Simulation summary

formula; system; functional; Si-Si distance at the transition state (a bond that the reaction forms) [Å]; H-Si distance at the transition state (a bond that the reaction forms) [Å]; Si-H distance at the transition state (a bond that the reaction breaks) [Å]; lower bound on the transition state's imaginary frequency [cm-1]
clean Si(001)-(2×1); reaction SiH2Cl2(g) → SiHCl2* + H* (dissociative adsorption) at the two atoms of one dimer (bare Si and bare Si), surface cell area 2.36 nm²; r²SCAN+rVV10; 2.86; 1.66; 1.62; 82